Simulation summary

Si3C2Ge (space group Imm2) | DFT-r2SCAN | a-axis length: 3.239 Å | lattice parameter b: 10.12 Å | cell length c: 4.807 Å
NaCrSe2 (space group R-3m) | DFT-PBE | largest atomic spin magnetic moment: 3.399 Bohr magnetons; vs measured: ordered moment 2.3 μB (for Cr, neutron diffraction)
Al$_2$GaNP$_2$(11-20) slab (space group P3m1), 7.3 Å thin film | HSE03 | computed E$_g$^dir: 2.091 eV
fcc Au(110) slab, 22.9 Å thin film | EAM (force field) | surface formation energy: 0.67 J/m2; vs measured: Au (Fm-3m): mean surface energy 1.35 J/m² (solid-vapor interface)